crystal, case, method, remark, harmonic wavenumber [cm-1]
"hydroxylated α-Al2O3(0001), with 15.3 bridging OH per nm²", "band of the rock of CH3 bonded to Si (mixed with the antisymmetric Si-C stretch of CH3 bonded to Si; the 3rd highest in wavenumber of 3 such; one mode per cell) at the reacting site before the step O-SiMe3* + ZnEt2 → O-ZnEt* + SiMe3Et (earlier: SiMe3(NMe2) binds at O-H and loses NMe2 as HNMe2), 1.4 nm² cell", rev-vdW-DF2, such values missed their lab check in r2SCAN+rVV10, 654
Mo(110) (clean), "band of the C-H stretch of CH3 bonded to Al and Mo (the lower in wavenumber of 2 such; one mode per cell) at the reacting site after the step AlHMe2 → AlMe2* + H*, cell area 1.1 nm²", rev-vdW-DF2, such values missed their lab check in r2SCAN+rVV10; the product may have lower forms, 2646
α-cristobalite SiO2(101) surface with 4.9 single silanol groups per nm², "band of the bend of OH bonded to Si (mixed with the Si-O stretch of OH bonded to Si; motion of the slab's own bonds; one mode per cell) at the reacting site before the step O-H* + GaMe3 → O-GaMe2* + CH4, cell area 1.6 nm²", rev-vdW-DF2, such values missed their lab check in r2SCAN+rVV10, 976
β-Si3N4(0001) covered with NH2 (6.0 nm⁻²) and NH (6.0 nm⁻²), "band of the Hf-N stretch of N bonded to two C and Hf (one mode per cell) at the reacting site before the step N-Hf(NH2)(NEtMe)2* + NH3 → N-Hf(NH2)2(NEtMe)* + HNEtMe (earlier: Hf(NEtMe)4 binds at N-H and loses NEtMe as HNEtMe, then NH3 replaces the grafted group's NEtMe with NH2, releasing HNEtMe), cell area 1.5 nm²", DFT-PBEsol, "such values missed their lab check in r2SCAN+rVV10; less sure, as it couples to atoms that were held", 502